DFT results

At the r²SCAN level, Zn on the Sc site at the Σ5 (210)[001] symmetric tilt grain boundary of L1_2 Al₃Sc (0.89 solute atoms per nm²) shows a shortest Zn–Al interatomic distance of 2.58 angstrom, a shortest Zn–Sc interatomic distance of 2.81 angstrom and a GB expansion along the plane normal, referenced to the clean GB of -0.01 angstrom.
According to r²SCAN, Zn_Cu substitution at the (101)[010] STGB in θ-CuAl₂ (4.34 solute atoms per nm²) (remark: a lower structure of the clean boundary exists; the solute's site lies off the boundary plane) has a shortest Zn–Al interatomic distance of 2.47 angstrom, a shortest Zn–Cu interatomic distance of 2.49 angstrom, a Bader-analysis charge state of the zinc solute (negative = electrons gained) of -1.32 e and a GB expansion along the plane normal, referenced to the clean GB of 0.12 angstrom.